{"formula": "α-cristobalite SiO2(101) with 4.9 single silanols per nm²", "case": "band of the umbrella of CH3 bonded to Si (3 modes per cell) at the reacting site before the step O-SiMe3* + Si2Cl6 → O-Si(SiCl3)Cl2* + SiMe3Cl (earlier: SiMe3(NMe2) binds at O-H and loses NMe2 as HNMe2; SiCl3 = trichlorosilyl), 1.6 nm² cell", "xc": "rev-vdW-DF2", "remark": "such values missed their lab check in r2SCAN+rVV10", "harmonic wavenumber (intensity-weighted mean) [cm-1]": 1243}
{"formula": "Cu(P(CH3)3)Cp adsorbed on Al-terminated θ-CuAl2(001) precovered with 6.0 C2H5 per nm²", "case": "1.83 nm² of surface per periodic cell", "xc": "rev-vdW-DF2", "remark": "the search may have missed a lower arrangement of the layer", "net Bader charge on the adsorbate [e]": 0.03, "work function change on adsorption [eV]": -0.03, "highest harmonic wavenumber of the adsorbate [cm-1]": 3150}
{"formula": "amorphous InGaZnO_x (In/Ga/Zn molar ratio 1/3/2)", "case": "O atom (bonded to 2 Ga and 1 Zn; 2.82 Å from the defect) at interstitial H (charge -1; as H on metal; nearest metals Ga at 1.8 Å, Zn at 1.8 Å, Zn at 2.8 Å, In at 2.9 Å and Ga at 3.1 Å)", "xc": "HSE06 on r2SCAN geometries", "remark": "such values missed their lab check; a learned potential made the glass; usually not the lowest form at this charge", "quadrupole coupling C_Q of ¹⁷O [MHz]": 4.67}
{"formula": "Cd-Te bond-breaking step in wet etching of CdTe (modeled by the Cd(OH)(H2O)2-TeH cluster) by liquid water", "case": "hydrolysis in pure H₂O, 3 explicit waters in addition to the reactants", "xc": "LC-ωPBE-D3(BJ)/SMD//B3LYP-D4", "remark": "this method missed its lab check; a structure keeps a stray imaginary mode; includes the metal's uptake of water; the metal may hold too few waters", "Gibbs energy of the reactant complex relative to the separated reactants (25 °C) [kJ/mol]": -1.3, "Gibbs energy of the transition state relative to the separated reactants (Cd-Te breaks, 25 °C) [kJ/mol]": 55.4, "Gibbs energy of the product complex relative to the separated reactants (25 °C) [kJ/mol]": 47.0}
{"formula": "(10-10) surface of AlN with one OH group bonded to each outermost aluminum and one hydrogen atom to each outermost nitrogen", "case": "band of the bend of NH bonded to three Al (the higher in wavenumber of 2 such; one mode per cell) at the reacting site before the step O-H* + MoO2Cl2 → O-MoO2Cl* + HCl, cell covering 0.9 square nanometres", "xc": "r2SCAN+rVV10", "harmonic wavenumber [cm-1]": 1007, "harmonic wavenumber with D in place of H [cm-1]": 786}
{"formula": "bare hexagonal La2O3(0001)", "case": "Cl atom (bonded to Mo) of intact adsorbed MoO2Cl2, coverage 0.83 per nm²", "xc": "r2SCAN on r2SCAN+rVV10 geometries", "Bader charge of Cl (ground state) [e]": -0.52}
{"formula": "Si dangling bond (backed by three Si) with added H near the interface of HfO2/SiO2 on Si(001)", "case": "0.7 Å deep in Si, interface 4, bottom Si(001)/SiO2 interface", "xc": "HSE", "remark": "one site in one model; a lower structure may be missing; this method missed its lab check", "binding energy (positive if bound) relative to interstitial H 6.5 Å into the Si (Fermi level at the VBM of Si) [eV]": 1.87, "binding energy (positive if bound) relative to interstitial H 6.5 Å into the Si (Fermi level at mid-gap of Si) [eV]": 2.43, "binding energy (positive if bound) relative to interstitial H 6.5 Å into the Si (Fermi level at the CBM of Si) [eV]": 1.97}
{"formula": "gaseous SiF2(NEtMe)", "case": "name: (ethylmethylamido)difluorosilicon", "xc": "binary-encounter-Bethe (BEB) theory on G0W0 levels//ωB97X-D3(BJ)", "remark": "this method missed its lab check", "peak total electron-impact ionization cross section [Å²]": 15.6}
{"formula": "amorphous InGaZnO_x (In/Ga/Zn molar ratio 5/1/3)", "case": "Zn atom (bonded to 4 O; 3.82 Å from the defect) at an O vacancy (charge +2; the missing O was bonded to 3 In and 1 Zn; nearest metals Zn at 2.2 Å, In at 2.4 Å, In at 2.5 Å, In at 2.6 Å and In at 3.0 Å)", "xc": "r²SCAN", "remark": "not checked against measurements; a learned potential made the glass; without the cell's charged background, about 0.2 eV higher per unit of positive charge; with the core hole its sign may differ", "initial-state Zn 1s binding-energy shift (relative to its element's mean in the defect-free film) [eV]": 0.04, "initial-state Zn 1s binding-energy shift (relative to the same atom without the defect) [eV]": 0.11}
{"formula": "Ti-substituted Pbca HfO2 (antipolar orthorhombic), Ti/(all cations) = 12.5%", "case": "εxx = εyy = -2% referred to the polar phase's (111) plane, this phase's own lowest-energy orientation, one SQS realization, Hf28Ti4O64", "xc": "r²SCAN", "remark": "not checked against measurements", "shortest edge of the pseudocubic cell [Å]": 4.936, "middle edge of the pseudocubic cell [Å]": 4.999, "longest edge of the pseudocubic cell [Å]": 5.172}
{"formula": "CH2CHCHC/Co(0001) adsorption system", "xc": "rev-vdW-DF2", "shortest bond from adsorbate C to surface Co [Å]": 1.85, "longest C-C bond length within the adsorbate [Å]": 1.46, "longest C-H bond length within the adsorbate [Å]": 1.11}
{"formula": "copper", "sg": "Fm-3m, no. 225", "case": "Al-Co pair (Al on Cu's site and Co on Cu's site), supercell of 108 sites, pair distance 2.55 Å, ideal sites 2.53 Å apart, 4 shared host neighbours", "xc": "r²SCAN", "shortest Co-Cu distance [Å]": 2.52, "displacement of Co off the lattice site [Å]": 0.02}
{"formula": "aqueous species Au(HSO4)(H2O)3²⁺", "case": "square planar, singlet, ligand bound by 1 sulfuryl O, protonated at sulfuryl O; ligand, in any protonation state: sulfate", "xc": "B3LYP-D4/C-PCM with no outer waters", "O-H bond length of the most positive H [Å]": 0.981, "zero-point energy [kJ/mol]": 282.9, "coordination number of Au": 4}
{"formula": "bare Si(111), with adatoms and rest atoms (2×2)", "case": "recoil ejection of Si from the surface, surface-normal outward recoil of the topmost Si (4 Si-Si bonds to the surface), lateral cell 1.54 nm², 0 K", "xc": "r2SCAN molecular dynamics", "remark": "not checked against measurements", "outward kinetic energy left to the Si once it has escaped (estimated after a recoil of 6.834 eV) [eV]": 0.22, "outward kinetic energy left to the Si once it has escaped (estimated after a recoil of 7.073 eV) [eV]": 0.59, "outward kinetic energy left to the Si once it has escaped (estimated after a recoil of 7.577 eV) [eV]": 1.22, "outward kinetic energy left to the Si once it has escaped (estimated after a recoil of 8.694 eV) [eV]": 2.43}
{"formula": "vacuum-separated Hf0.5Zr0.5O2 (010) slab containing 6 cation layers and constructed from the monoclinic structure (space group P21/c)", "case": "alternating planes of hafnium and zirconium, subjected to a biaxial strain of +3%, pristine surfaces", "xc": "r2SCAN+rVV10", "remark": "not checked against measurements", "magnitude of the difference between its faces' vacuum levels [eV]": 0.01}
{"formula": "aminated monoclinic HfO2(001), with 3.8 bridging NH2 and 3.8 bridging OH per nm²", "case": "C atom (bonded to O and 2 C, and to N of the surface) of intact adsorbed hexafluoroacetylacetone (enol), coverage 0.95 per nm²", "xc": "r2SCAN ΔSCF on r2SCAN+rVV10 geometries", "remark": "not checked against measurements; the surface is metastable, as it has a lower form; at best metastable, as a reacted form is lower; a bond of the surface opens", "core-level C 1s binding-energy shift (relative to C bonded to O and 2 C in gaseous Hhfac, 1.23, 1.43 and 1.54 Å from its heavy neighbours) [eV]": -2.08, "initial-state part of the C 1s shift (relative to C bonded to O and 2 C in gaseous Hhfac, 1.23, 1.43 and 1.54 Å from its heavy neighbours) [eV]": -0.92, "final-state (screening) part of the C 1s shift (relative to C bonded to O and 2 C in gaseous Hhfac, 1.23, 1.43 and 1.54 Å from its heavy neighbours) [eV]": -1.16}
{"formula": "•N≡Si2Ga dangling bond with an added F, near the interface of Si3N4 on polar-face Al0.25Ga0.75N", "case": "a-Si3N4, 1.4 Å from interface 1 on metal-polar Al0.25Ga0.75N(0001)", "xc": "HSE", "remark": "one site in one model; the site was built around H, so may be tight; a lower structure may be missing; the passivant doesn't stay bonded at the defect; the defect moves or rebonds away from this site; not checked against measurements", "passivation reaction energy (negative if exothermic) exchanging atoms with F2 molecules (Fermi level at mid-gap of Al0.25Ga0.75N) [eV]": -1.01, "passivation reaction energy (negative if exothermic) from HF, releasing 1/2 H2 (Fermi level at mid-gap of Al0.25Ga0.75N) [eV]": 1.90}
{"formula": "monoclinic gallium oxide", "case": "Hg substitutional on Ga, charge +1, spin 1, on the Ga site with 6 O at a mean 2.00 Å, about Cs symmetry, nucleus: Hg with 6 O at 2.09 to 2.20 Å, part of the defect and with the most spin", "xc": "DD-PBE0 on HSE06 geometries", "net spin on the atom (in its Voronoi cell) [electrons]": 0.413}
{"formula": "amorphous Ga-Zn oxide (Ga:Zn = 5:1)", "case": "Ga atom (neighbours O at 1.84, 1.87, 1.92, 1.97 and 2.06 Å; nearest metal Ga at 2.76 Å; 4.27 Å from the defect) at interstitial H (charge 0; as unbonded H; nearest metals Zn at 2.4 Å, Ga at 2.6 Å, Ga at 2.7 Å, Ga at 2.7 Å and Ga at 2.8 Å)", "xc": "LAK on r2SCAN geometries", "remark": "a learned potential made the glass; this form is never the stable one in HSE06", "net s spin on the atom (in its PAW sphere) [electrons]": 0.002, "net p spin on the atom (in its PAW sphere) [electrons]": 0.002, "net d spin on the atom (in its PAW sphere) [electrons]": 0.001}
{"formula": "amorphous InGaZnO_x (In/Ga/Zn molar ratio 1/3/6)", "case": "Zn atom (bonded to 4 O; 3.53 Å from the defect) at an O vacancy holding one H (charge +1; as H on metal; the missing O was bonded to 2 Ga and 2 Zn; nearest metals Zn at 1.8 Å, Ga at 1.9 Å, Ga at 2.4 Å, Zn at 2.4 Å and Ga at 3.5 Å)", "xc": "LAK on r2SCAN geometries", "remark": "such values missed their lab check; a learned potential made the glass", "quadrupole coupling C_Q of ⁶⁷Zn [MHz]": 15.1}
{"formula": "SiH3SiH2 adsorbed on Ru/Si-terminated CsCl-type RuSi(110) precovered with 16.5 Ru per nm²", "case": "0.97 nm² of surface per periodic cell", "xc": "optB88-vdW//rev-vdW-DF2", "remark": "the same calculation in rev-vdW-DF2 missed its lab check on clean surfaces; the program warned about an electronic state; an adsorbed state may be short-lived", "formation energy (against SiH4(g) and H2(g)) [eV]": -2.21}
{"formula": "gaseous MnCl(CO)4", "case": "name: tetracarbonylchloromanganese", "xc": "r2SCAN-D4//ωB97X-D3(BJ)", "remark": "not checked against measurements; this method's vertical and adiabatic electronic energies are in an impossible order, so at least one is poor", "adiabatic ionization energy [eV]": 9.10}
{"formula": "amorphous InGaZnO_x (In/Ga/Zn molar ratio 2/1/3)", "case": "O atom (bonded to 4 In; 2.71 Å from the defect) at an O vacancy holding one H (charge -1; as H on metal; the missing O was bonded to 2 In and 2 Zn; nearest metals In at 2.2 Å, In at 2.3 Å, Zn at 2.4 Å, Ga at 2.9 Å and Zn at 3.0 Å)", "xc": "LAK on r2SCAN geometries", "remark": "such values missed their lab check; a learned potential made the glass; it may ionize in a larger cell; metals trap two of the electrons, and in HSE06 such forms are almost never as stable as charge +1; the sign means little, as η is near 1", "quadrupole coupling C_Q of ¹⁷O [MHz]": 2.09}
{"formula": "rutile tin dioxide", "case": "vacancy–Sb complex (V_Sn–Sb_Sn), most stable geometry for each charge state", "xc": "HSE", "remark": "not checked against measurements", "relaxation volume (charge -2, Fermi level at the valence band top) [Å³]": 5.1, "relaxation volume (charge -2, Fermi level at the conduction band bottom) [Å³]": -12.6}